atomic F adsorbed on chlorinated α-Al2O3(0001), with 5.1 terminal Cl and 5.1 bridging OH per nm², coverage 0.73 per nm², reacted: on 1 Al, Cl came loose from the slab, and in the surface 1 Al-Cl bond opened by HSE06-D3//r2SCAN+rVV10 (remark: not checked against measurements; other products may be lower) -> reactive adsorption energy from the gas (negative if exothermic) -2.15 eV
GaN (P63mc), Sb on N's site at the inversion domain boundary of the type IDB* on (10-10), charge 0 by HSE06 on r2SCAN geometries (remark: not checked against measurements) -> segregation energy (on the site nearest the fault plane, negative if bound) 0.224 eV, segregation energy (on the lowest site near the fault, negative if bound) -0.044 eV
gaseous GeH3F, name: fluorogermane by ωB97X-D3(BJ) -> Hirshfeld charge on the Ge atom 0.41 e, Hirshfeld charge on each H atom -0.05 e, Hirshfeld charge on the F atom -0.26 e
otherwise H-covered Si(001)-2×1, band of the Ge-Cl stretch of Cl bonded to Ge (one mode per cell) at the reacting site after the step SiH3Cl(g) → SiH3* + Cl* (at neighbouring atoms of two dimers in one row (bare Ge and bare Ge)), 2.4 nm² cell by rev-vdW-DF2 (remark: not checked against measurements; the product may have lower forms) -> infrared intensity (per cell, field normal to the surface) 12 km/mol
amorphous indium gallium zinc oxide with an atomic ratio of In:Ga:Zn = 3:1:1, In atom (bonded to 6 O at 2.11 to 2.23 Å), defect-free, quenched sample 4 by r2SCAN with semicore states (remark: such values missed their lab check, which had only other elements; a learned potential made the glass) -> quadrupole coupling C_Q of ¹¹⁵In 182 MHz
zirconium nitride (Fm3̄m), F diffusing interstitially, under 1 bar of F2, as if the solution stayed dilute and no compound formed by r2SCAN+rVV10 + harmonic transition-state theory on rescaled r2SCAN geometries and vibrations (remark: not checked against measurements; beyond the dilute limit, so only a formal value) -> log10 of the permeability in atoms/(m s) (100 °C) -3.2
methylated amorphous SiO2 (a model of SiOCH), with 2.8 Si-CH3 and 1.4 OH per nm², carrying the product of O-H* + Ru(dmbd)(CO)3 → O-Ru(CO)3(dmbd·H)*, H2 adsorbed, 1.45 nm² cell, gas at 10 Pa by transition-state theory on ωB97M-V//r2SCAN+rVV10 (remark: not checked against measurements; one patch of a glass that a learned potential made; the slab may have a lower form) -> log10 of the equilibrium fractional coverage by the intact molecule, ignoring reactions (250 °C) -7.5
gas-phase EI fragmentation pathway LaCl₂I + e⁻ → LaCl₂ + I⁺ + 2e⁻ by CCSD(T)//ωB97X-D3(BJ) (remark: not checked against measurements; includes a large, rough spin-orbit shift) -> thermochemical threshold energy at 0 K 14.07 eV
SiHCl₃/fluorinated w-ZnO(101̄0) (11.9 F nm⁻²), coverage 0.75 per nm², intact by RPBE-D3//r2SCAN+rVV10 (remark: not checked against measurements; the surface is metastable, as it has a lower form; at best metastable, as a reacted form is lower in r2SCAN+rVV10) -> adsorption energy (negative if bound) -0.34 eV
gas-phase reaction WCl5 + Si(NH2)4 → W(NH2)Cl4 + SiCl(NH2)3, second reactant: a molecular model of an amino group; surface modeled: silicon nitride by transition-state theory with Eckart tunneling on ωB97M-V//ωB97X-D3(BJ) (remark: not checked against measurements; another of the model's groups binds in the highest saddle, which may lie too low; overstated, as the saddle lies below the reactants; strong spin-orbit coupling is left out) -> log10 of the reaction probability per collision (100 °C, high-pressure limit) -3.5, log10 of the reaction probability per collision (200 °C, high-pressure limit) -4.3, log10 of the reaction probability per collision (300 °C, high-pressure limit) -4.8, log10 of the reaction probability per collision (400 °C, high-pressure limit) -5.2
W(110) clean surface, reaction MoOCl4 → MoOCl3* + Cl* (dissociative adsorption), 1.13 nm² cell by r2SCAN+rVV10 (remark: this method missed its lab check on barriers; no saddle was found) -> activation barrier (from the start of the path) 0.00 eV
gaseous VI3⁺, cation of: vanadium triiodide by ωB97M-V//ωB97X-D3(BJ) -> ground-state spin multiplicity 2
gas-phase reaction GaH3(OH2) → GaH3 + H2O by PBE0-D3(BJ) -> Ga-O distance to the leaving ligand in the reactant 2.212 Å, total Wiberg-Mayer bond order to the leaving ligand 0.29, relaxed force constant of the bond that breaks 50 N/m, Bader charge on the leaving ligand in the reactant 0.05 e, electronic dissociation energy to unrelaxed fragments 63 kJ/mol
single Ru atom adsorbed at a close-packed step of Ta(110) by DFT-PBEsol (remark: the same calculation in r2SCAN+rVV10 missed its lab check on metal adatoms) -> adsorption energy at the step's foot, from the free atom (negative if bound) -8.356 eV
amorphous indium gallium zinc oxide with an atomic ratio of In:Ga:Zn = 1:4:1, O atom (neighbours Ga at 1.83 Å (which has 4 O), Zn at 1.95 Å (4 O), Ga at 1.96 Å (3 O); 2.96 Å from the defect) at an O vacancy holding one H (charge -1; as H on metal; the missing O was bonded to 1 In and 2 Ga; nearest metals Ga at 1.5 Å, In at 1.6 Å, Ga at 2.3 Å, Ga at 3.3 Å and Zn at 3.6 Å) by HSE06 on r2SCAN geometries (remark: such values missed their lab check; a learned potential made the glass; metals trap two of the electrons, and in HSE06 such forms are almost never as stable as charge +1) -> quadrupole coupling C_Q of ¹⁷O 6.37 MHz, field-gradient asymmetry η 0.52
palladium–tungsten neutral-atom pair in isolation, lowest electronic state found by scalar-relativistic r2SCAN -> highest occupied orbital energy (1.5 Å apart) -3.35 eV, highest occupied orbital energy (1.6 Å apart) -3.50 eV, highest occupied orbital energy (1.8 Å apart) -3.93 eV, highest occupied orbital energy (2 Å apart) -4.12 eV, highest occupied orbital energy (2.2 Å apart) -4.20 eV
h-BN-like Ga₀.₇₅Sc₀.₂₅N with 4.17% La substitution on the cation sublattice, layers constrained to be planar, stress-free, one quasi-random Ga34Sc12La2N48 cell by DFT (LDA) (remark: not checked against measurements) -> lattice constant a 3.425 Å, lattice constant c 4.577 Å
CH₃CHCH* → CH₃CCH* + H* on Al/Ir-terminated IrAl(110) by RPBE//rev-vdW-DF2 (remark: not checked against measurements) -> reaction energy (each species adsorbed separately) -0.47 eV
the gas-phase reaction ZnCl(NMe2) → ZnCl + NMe2 by a collision-limit estimate on r2SCAN-D4//PBE0-D3(BJ) (remark: not checked against measurements) -> log10 of an upper bound on the high-pressure rate constant in s⁻¹ (200 °C) -9.6, log10 of an upper bound on the high-pressure rate constant in s⁻¹ (300 °C) -4.7, log10 of an upper bound on the high-pressure rate constant in s⁻¹ (400 °C) -1.2
gaseous AlF3(py), name: trifluoro(pyridine)aluminium by ωB97M-V without VV10//ωB97X-D3(BJ) -> dipole moment 8.67 D
fluorine-terminated bixbyite-type Y₂O₃(111) with a F surface density of 3.1 nm⁻², reaction Y* + F* + SiCl4(g) → YCl* + SiFCl3(g) at a top Y atom (originally bonded to 3 O and 3 F), 1.94 nm² cell by rev-vdW-DF2//r2SCAN+rVV10 (remark: not checked against measurements) -> reaction energy of the ligand's uptake -0.44 eV
a-InGaZnO₄ model prepared by cooling at 270 K/ps, Ga atom (bonded to 5 O; 2.73 Å from the defect) at an O vacancy (charge 0; the missing O was bonded to 1 Ga and 2 Zn; nearest metals Ga at 1.5 Å, Zn at 1.7 Å, Zn at 1.9 Å, Ga at 2.7 Å and Ga at 2.7 Å) by HSE06 on r2SCAN geometries (remark: such values missed their lab check; a learned potential made the glass; includes a lasting rearrangement of the glass; the sign means little, as η is near 1) -> quadrupole coupling C_Q of ⁷¹Ga -13.8 MHz
gas-phase reaction Al(CH3)2Cl → Al(CH3) + CH3Cl by r2SCAN+rVV10//PBE0-D3(BJ) (remark: not checked against measurements) -> reaction enthalpy at 298 K 370.4 kJ/mol
a parallel bilayer of WS2 midway between AbA BcB and AbA CaC stacking, under a vertical pressure of 1 GPa, sites lettered from the bottom, anions in capitals by r2SCAN+rVV10 (remark: not checked against measurements) -> energy (enthalpy) relative to AbA BcB stacking 19.28 meV per unit cell, interlayer spacing between the facing atomic planes 3.117 Å
ZrO₂ in the polar orthorhombic Pca2_1 structure with La replacing 6.25% and Si replacing 3.12% of the cations, charge-balanced by vacancies on 1.56% of the O sites, stress-free, one quasi-random Zr29La2SiO63 cell, lowest unconstrained path found for polarization reversal in 32 formula units by DFT-PBEsol (remark: not checked against measurements; its saddle is one of uniform reversal) -> switching barrier 25.6 meV per formula unit
the gas-phase dissociative ionization e⁻ + SbH2Br → SbH2⁺ + Br + 2 e⁻ by r2SCAN-D4//ωB97X-D3(BJ) (remark: not checked against measurements) -> thermochemical threshold energy at 0 K 11.58 eV
gas-phase dissociative ionization e⁻ + SnH3(NEt2) → SnH2(NEt2)⁺ + H + 2 e⁻ by B2GP-PLYP-D3(BJ)//ωB97X-D3(BJ) (remark: not checked against measurements) -> thermochemical threshold energy at 0 K 9.32 eV
InAs (F-43m) with Te on 6.25% of the As sites (1.1×10²¹ cm⁻³), periodic array of neutral dopants, at the undoped r2SCAN+rVV10 lattice, no spin-orbit coupling by HSE06 on r2SCAN geometries (remark: not checked against measurements) -> band velocity relative to the undoped band's (corrected for the array's band folding, at the Fermi surface) 1, spectral weight kept by the unfolded band (at the Fermi surface) 98 %, share of the band on Te (at the Fermi surface) 2.8 %, share of the band on the replaced atom before doping (at the Fermi surface) 3.0 %
Ru(0001), with a full layer of H in fcc hollows, N atom (in C8H25MoN4; bonded to 2 C and Mo; N-C 1.45 Å, N-Mo 1.97 Å; one of 2 alike) of reacted Mo(NMe2)4 (turned into C8H25MoN4 (with H from the slab, on Ru)), coverage 0.99 per nm² by PBEsol ΔSCF on r2SCAN+rVV10 geometries (remark: not checked against measurements; other products may be lower) -> core-level N 1s binding-energy shift (relative to N bonded to 2 C and Mo in gaseous Mo(NMe2)4, after adding the adsorbate-free surface's work function) 0.21 eV
monoclinic hafnium oxide, N-N pair (Nᵢ–Nᵢ), charge -1, spin 1/2, about Ci symmetry, nucleus: Hf with 7 O at 2.09 to 2.35 Å and 2 N at 2.12 to 2.82 Å, 2.12 Å from the atom with the most spin, mean of 2 alike by PBEsol on HSE06 geometries -> net spin on the atom (in its Voronoi cell) 0.074 electrons
P42/nmc-phase Hf₀.₅Zr₀.₅O₂ whose cation sites are 6.25% Mn and whose O sites are 3.12% vacant, the vacancies compensating the dopant, stress-free, one quasi-random Hf15Zr15Mn2O62 cell by HSE06 on r2SCAN+rVV10 geometries (remark: not checked against measurements) -> highest filled level relative to the polar Pca21 phase's (aligned at the anions) 0.13 eV, lowest empty level relative to the polar Pca21 phase's (aligned at the anions) 0.61 eV
reaction between adsorbed Sc(CH₃CH(CH₂)CH₃)Cl₂ and adsorbed atomic hydrogen giving adsorbed ScCl₂ and CH₃CH(CH₃)CH₃ on the (111) surface of Al₃Sc terminated by aluminum and scandium by optB88-vdW//rev-vdW-DF2 (remark: this method puts whole depositions too far uphill) -> reaction energy (each species adsorbed separately) -0.01 eV